Calculated properties

## C4Dy2Fe in No. 72
r²SCAN results
electric field gradient (EFG) Vzz at iron nuclei: -7.69 ×10²¹ V/m²
ηQ(Fe): 0.32

## O4Pd3Sr in No. 223
r²SCAN results
electric field gradient (EFG) Vzz at strontium nuclei: 0.00 ×10²¹ V/m²
electric field gradient (EFG) Vzz at oxygen nuclei: -14.4 ×10²¹ V/m²
ηQ(O): 0.00
O NQCC (absolute value): 8.94 MHz
maximum oxygen nuclear quadrupole resonance (NQR) frequency: 2.68 MHz

## Sr2Pd5P2 in P4/mmm
r²SCAN results
electric field gradient (EFG) Vzz at phosphorus nuclei: 6.80 ×10²¹ V/m²
ηQ(P): 0.00

## C7H14Br2O3 in No. 31
r²SCAN+rVV10 results
electric field gradient (EFG) Vzz at bromine nuclei: 75.0 ×10²¹ V/m²
ηQ(Br): 0.09
Br NQCC (absolute value): 560 MHz
maximum bromine nuclear quadrupole resonance (NQR) frequency: 280 MHz

## Ba6H2IN3 in No. 164
r²SCAN+rVV10 results
electric field gradient (EFG) Vzz at hydrogen nuclei: 0.028 ×10²¹ V/m²
ηQ(H): 0.00
H NQCC (absolute value): 0.0019 MHz
maximum hydrogen nuclear quadrupole resonance (NQR) frequency: 0.0015 MHz
electric field gradient (EFG) Vzz at iodine nuclei: 16.6 ×10²¹ V/m²
ηQ(I): 0.00

## La2MgO12Sr2Ti3 in No. 14
r²SCAN results
electric field gradient (EFG) Vzz at strontium nuclei: -2.37 ×10²¹ V/m²
ηQ(Sr): 0.76
Sr NQCC (absolute value): 17.5 MHz
maximum strontium nuclear quadrupole resonance (NQR) frequency: 2.77 MHz
electric field gradient (EFG) Vzz at lanthanum nuclei: 11.5 ×10²¹ V/m²
ηQ(La): 0.82

## Ti3VFe8 in R3m
r²SCAN results
electric field gradient (EFG) Vzz at vanadium nuclei: 0.27 ×10²¹ V/m²
ηQ(V): 0.00
V NQCC (absolute value): 0.334 MHz
maximum vanadium nuclear quadrupole resonance (NQR) frequency: 0.072 MHz

## AlAu4Ca2Si3 in No. 115
r²SCAN results
electric field gradient (EFG) Vzz at calcium nuclei: 1.06 ×10²¹ V/m²
ηQ(Ca): 0.66
Ca NQCC (absolute value): 1.05 MHz
maximum calcium nuclear quadrupole resonance (NQR) frequency: 0.214 MHz
electric field gradient (EFG) Vzz at aluminum nuclei: -1.74 ×10²¹ V/m²
ηQ(Al): 0.00

## Co4NiSc5 in No. 123
r²SCAN results
electric field gradient (EFG) Vzz at nickel nuclei: -0.56 ×10²¹ V/m²
ηQ(Ni): 0.00
Ni NQCC (absolute value): 2.21 MHz
maximum nickel nuclear quadrupole resonance (NQR) frequency: 1.11 MHz

## CoIrMo2 in No. 25
r²SCAN results
electric field gradient (EFG) Vzz at cobalt nuclei: 3.17 ×10²¹ V/m²
ηQ(Co): 0.04
Co NQCC (absolute value): 32.2 MHz
maximum cobalt nuclear quadrupole resonance (NQR) frequency: 6.89 MHz

## BaMnCoAs2 in I-4m2
r²SCAN results
electric field gradient (EFG) Vzz at arsenic nuclei: -6.11 ×10²¹ V/m²
ηQ(As): 0.67
As NQCC (absolute value): 45.9 MHz
maximum arsenic nuclear quadrupole resonance (NQR) frequency: 24.6 MHz

## C12H12N4NiO4 in Fddd
r²SCAN+rVV10 results
electric field gradient (EFG) Vzz at nickel nuclei: -7.60 ×10²¹ V/m²
ηQ(Ni): 0.06
Ni NQCC (absolute value): 29.8 MHz
maximum nickel nuclear quadrupole resonance (NQR) frequency: 14.9 MHz
electric field gradient (EFG) Vzz at oxygen nuclei: -10.5 ×10²¹ V/m²
ηQ(O): 0.71

## Ca2Pd3Sn2 in No. 12
r²SCAN results
electric field gradient (EFG) Vzz at calcium nuclei: 1.08 ×10²¹ V/m²
ηQ(Ca): 0.49
Ca NQCC (absolute value): 1.07 MHz
maximum calcium nuclear quadrupole resonance (NQR) frequency: 0.223 MHz
electric field gradient (EFG) Vzz at tin nuclei: -7.88 ×10²¹ V/m²
ηQ(Sn): 0.70

## FeNi4Pt4 in I4/mmm
r²SCAN results
electric field gradient (EFG) Vzz at iron nuclei: 3.28 ×10²¹ V/m²
ηQ(Fe): 0.00
electric field gradient (EFG) Vzz at nickel nuclei: 2.10 ×10²¹ V/m²
ηQ(Ni): 0.85
Ni NQCC (absolute value): 8.24 MHz
maximum nickel nuclear quadrupole resonance (NQR) frequency: 4.59 MHz

## BaFMgSb in No. 129
r²SCAN+rVV10 results
electric field gradient (EFG) Vzz at barium nuclei: 7.10 ×10²¹ V/m²
ηQ(Ba): 0.00
Ba NQCC (absolute value): 40.5 MHz
maximum barium nuclear quadrupole resonance (NQR) frequency: 20.3 MHz
electric field gradient (EFG) Vzz at magnesium nuclei: 0.054 ×10²¹ V/m²
ηQ(Mg): 0.00

## GaS3Y4 in No. 139
r²SCAN results
electric field gradient (EFG) Vzz at gallium nuclei: -2.03 ×10²¹ V/m²
ηQ(Ga): 0.00
Ga NQCC (absolute value): 8.39 MHz
maximum gallium nuclear quadrupole resonance (NQR) frequency: 4.20 MHz

## InTeS in Cmcm
r²SCAN+rVV10 results
electric field gradient (EFG) Vzz at sulfur nuclei: -3.36 ×10²¹ V/m²
ηQ(S): 0.83
S NQCC (absolute value): 5.64 MHz
maximum sulfur nuclear quadrupole resonance (NQR) frequency: 3.13 MHz

## BiPt2Se3 in P-3m1
r²SCAN+rVV10 results
electric field gradient (EFG) Vzz at bismuth nuclei: 15.6 ×10²¹ V/m²
ηQ(Bi): 0.00
Bi NQCC (absolute value): 160 MHz
maximum bismuth nuclear quadrupole resonance (NQR) frequency: 26.6 MHz
electric field gradient (EFG) Vzz at selenium nuclei: -5.87 ×10²¹ V/m²
ηQ(Se): 0.27

## CoCr2Mn in No. 47
r²SCAN results
electric field gradient (EFG) Vzz at manganese nuclei: 2.26 ×10²¹ V/m²
ηQ(Mn): 0.86
Mn NQCC (absolute value): 18.0 MHz
maximum manganese nuclear quadrupole resonance (NQR) frequency: 4.87 MHz
electric field gradient (EFG) Vzz at cobalt nuclei: 1.66 ×10²¹ V/m²
ηQ(Co): 0.38

## K2NpO6Y in No. 225
r²SCAN results
electric field gradient (EFG) Vzz at potassium nuclei: 0.00 ×10²¹ V/m²
electric field gradient (EFG) Vzz at yttrium nuclei: 0.00 ×10²¹ V/m²
electric field gradient (EFG) Vzz at neptunium nuclei: 0.00 ×10²¹ V/m²
electric field gradient (EFG) Vzz at oxygen nuclei: 3.05 ×10²¹ V/m²
ηQ(O): 0.00
O NQCC (absolute value): 1.89 MHz

## AsCr6Ga in No. 148
r²SCAN results
electric field gradient (EFG) Vzz at chromium nuclei: 2.24 ×10²¹ V/m²
ηQ(Cr): 0.80
Cr NQCC (absolute value): 8.11 MHz
maximum chromium nuclear quadrupole resonance (NQR) frequency: 4.47 MHz
electric field gradient (EFG) Vzz at gallium nuclei: 5.04 ×10²¹ V/m²
ηQ(Ga): 0.00

## F4HgRa in No. 15
r²SCAN results
electric field gradient (EFG) Vzz at radium nuclei: 3.60 ×10²¹ V/m²
ηQ(Ra): 0.37

## C15 Co2Zr in No. 227
r²SCAN results
electric field gradient (EFG) Vzz at zirconium nuclei: 0.00 ×10²¹ V/m²
electric field gradient (EFG) Vzz at cobalt nuclei: -3.79 ×10²¹ V/m²
ηQ(Co): 0.00
Co NQCC (absolute value): 38.5 MHz
maximum cobalt nuclear quadrupole resonance (NQR) frequency: 8.24 MHz

## Ba2In3Pd5 in No. 72
r²SCAN results
electric field gradient (EFG) Vzz at barium nuclei: -1.34 ×10²¹ V/m²
ηQ(Ba): 0.38
Ba NQCC (absolute value): 7.66 MHz
maximum barium nuclear quadrupole resonance (NQR) frequency: 3.92 MHz

## Bi3NbO9Zr in No. 4
r²SCAN results
electric field gradient (EFG) Vzz at zirconium nuclei: 5.72 ×10²¹ V/m²
ηQ(Zr): 0.63
Zr NQCC (absolute value): 24.4 MHz
maximum zirconium nuclear quadrupole resonance (NQR) frequency: 6.85 MHz
electric field gradient (EFG) Vzz at niobium nuclei: 7.03 ×10²¹ V/m²
ηQ(Nb): 0.33

## GdCu2ScO2Se2 in P4mm
r²SCAN results
electric field gradient (EFG) Vzz at gadolinium nuclei: 7.84 ×10²¹ V/m²
ηQ(Gd): 0.00
Gd NQCC (absolute value): 241 MHz
maximum gadolinium nuclear quadrupole resonance (NQR) frequency: 120 MHz
electric field gradient (EFG) Vzz at copper nuclei: 1.41 ×10²¹ V/m²
ηQ(Cu): 0.19

## Au4Ca2MgSr in No. 166
r²SCAN results
electric field gradient (EFG) Vzz at strontium nuclei: -1.45 ×10²¹ V/m²
ηQ(Sr): 0.00
Sr NQCC (absolute value): 10.7 MHz
maximum strontium nuclear quadrupole resonance (NQR) frequency: 1.78 MHz
electric field gradient (EFG) Vzz at calcium nuclei: 2.44 ×10²¹ V/m²
ηQ(Ca): 0.00

## SrHgSnS4 in Ama2
r²SCAN+rVV10 results
electric field gradient (EFG) Vzz at strontium nuclei: -3.16 ×10²¹ V/m²
ηQ(Sr): 0.57
Sr NQCC (absolute value): 23.3 MHz
maximum strontium nuclear quadrupole resonance (NQR) frequency: 3.78 MHz
electric field gradient (EFG) Vzz at tin nuclei: -9.15 ×10²¹ V/m²
ηQ(Sn): 0.54

## BaFeO6Po in No. 5
r²SCAN+U results
electric field gradient (EFG) Vzz at polonium nuclei: 15.9 ×10²¹ V/m²
ηQ(Po): 0.91

## Sc2Cr4In3C3 in C2/c
r²SCAN results
electric field gradient (EFG) Vzz at scandium nuclei: -1.08 ×10²¹ V/m²
ηQ(Sc): 0.81
Sc NQCC (absolute value): 5.77 MHz
maximum scandium nuclear quadrupole resonance (NQR) frequency: 1.15 MHz

## AcIn2Mg2 in No. 139
r²SCAN results
electric field gradient (EFG) Vzz at indium nuclei: 2.87 ×10²¹ V/m²
ηQ(In): 0.00
In NQCC (absolute value): 53.6 MHz
maximum indium nuclear quadrupole resonance (NQR) frequency: 8.93 MHz

## C2GeZnZr4 in No. 187
r²SCAN results
electric field gradient (EFG) Vzz at zinc nuclei: -11.6 ×10²¹ V/m²
ηQ(Zn): 0.00
Zn NQCC (absolute value): 34.3 MHz
maximum zinc nuclear quadrupole resonance (NQR) frequency: 10.3 MHz
electric field gradient (EFG) Vzz at germanium nuclei: -22.5 ×10²¹ V/m²
ηQ(Ge): 0.00